Calculated properties

compound & space group & method & cell volume per atom [Å3/atom] \\
\hline
hexagonal BaCdTl & P-62m & r2SCAN & 33.0 \\